Simulation summary

Formula; Space group; Functional; Result; experiment
tetragonal niobium tetratelluride; No. 130; r²SCAN+rVV10; "ρ 6.75 g/cm3; E_compound − E_competing phases -28 meV/atom; cohesive energy per atom 3.74 eV atom⁻¹; total density of states (TDOS) at EF 0.15 per eV per atom"; -
NaCl-type scandium monocarbide; -; r²SCAN; "ρ 3.70 g/cm3; E_compound − E_competing phases 346 meV/atom; cohesive energy per atom 6.07 eV atom⁻¹; total density of states (TDOS) at EF 0.68 per eV per atom"; density = 3.59 g/cm³
orthorhombic MoPdSi; No. 62; r²SCAN; "ρ 8.96 g/cm3; E_compound − E_competing phases 167 meV/atom; cohesive energy per atom 5.16 eV atom⁻¹; total density of states (TDOS) at EF 0.50 per eV per atom"; -
Ca16InV15O48; P-1; r²SCAN+U; "ρ 4.36 g/cm3; E_compound − E_competing phases 13 meV/atom"; -
monoclinic YBiS3; No. 11; r²SCAN+rVV10; "ρ 4.87 g/cm3; E_compound − E_competing phases 60 meV/atom; cohesive energy per atom 4.60 eV atom⁻¹"; -
orthorhombic HgCd4Se4S; No. 44; r²SCAN+rVV10; "ρ 5.96 g/cm3; E_compound − E_competing phases 18 meV/atom; cohesive energy per atom 2.62 eV atom⁻¹"; -
olivine-type NaTbGeO4; -; r²SCAN; "ρ 5.41 g/cm3; E_compound − E_competing phases -33 meV/atom"; -
triclinic La8V7WO32; No. 1; HSE; "ρ 5.33 g/cm3; E_compound − E_competing phases 39 meV/atom"; -
monoclinic Ga6Se7; No. 11; r²SCAN+rVV10; "ρ 5.47 g/cm3; E_compound − E_competing phases 172 meV/atom; cohesive energy per atom 3.37 eV atom⁻¹"; -
empressite (AgTe); -; r²SCAN+rVV10; "ρ 7.55 g/cm3; E_compound − E_competing phases 8 meV/atom; cohesive energy per atom 2.89 eV atom⁻¹"; density = 7.61 g/cm³ (empressite, calculated from cell, X-ray)
YNbN2; Pnma; r²SCAN; "ρ 6.92 g/cm3; E_compound − E_competing phases 40 meV/atom; cohesive energy per atom 6.64 eV atom⁻¹; total density of states (TDOS) at EF 0.21 per eV per atom"; -
tetragonal BaMg2Ga2N4; No. 83; r²SCAN+rVV10; "ρ 5.31 g/cm3; E_compound − E_competing phases -27 meV/atom; cohesive energy per atom 4.31 eV atom⁻¹"; -
K2Zn3S4; Ibam; r²SCAN; "ρ 3.26 g/cm3; E_compound − E_competing phases -4 meV/atom; cohesive energy per atom 3.14 eV atom⁻¹"; -
La2Cu3; Cmcm; r²SCAN; "ρ 6.93 g/cm3; E_compound − E_competing phases 9 meV/atom; cohesive energy per atom 4.08 eV atom⁻¹; total density of states (TDOS) at EF 0.72 per eV per atom"; -
orthorhombic CeRhCd2; No. 63; r²SCAN; "ρ 8.76 g/cm3; E_compound − E_competing phases -50 meV/atom; cohesive energy per atom 3.44 eV atom⁻¹; total density of states (TDOS) at EF 1.23 per eV per atom"; -
trigonal BiGeTe3; No. 162; vdW-DF-cx; "ρ 6.72 g/cm3; E_compound − E_competing phases 19 meV/atom"; -